Compound, Symmetry, Method, Thermal pressure slope ∂Pth/∂T along a at room temperature [MPa/K], Thermal pressure coefficient along the b axis at room temperature [MPa/K], Thermal pressure coefficient along the c axis at room temperature [MPa/K]
GaAlN2, P3m1, r²SCAN, 2.1, 2.1, 1.9
kesterite CZGS, I-4, r²SCAN, 2.5, 2.5, 2.3